Simulation summary

- the reaction RhCl3* + Si* → RhCl2* + SiCl* on Rh(111) precovered with 9.9 Si per nm², 1.01 nm² cell: harmonic transition-state theory on r²SCAN+rVV10//rev-vdW-DF2 (remark: the same calculation in rev-vdW-DF2 missed its lab check on clean surfaces' barriers; a bond is so stretched that an adsorbate may be little more than its pieces; it may split as it lands; the slab's lower magnetic state isn't used; may be too fast, as any rise to the separated fragments isn't counted) common logarithm of the rate constant of the forward reaction in s⁻¹ per site, at 200 °C and unit coverages 6.0, common logarithm of the rate constant of the forward reaction in s⁻¹ per site, at 300 °C and unit coverages 7.1, common logarithm of the rate constant of the forward reaction in s⁻¹ per site, at 400 °C and unit coverages 7.8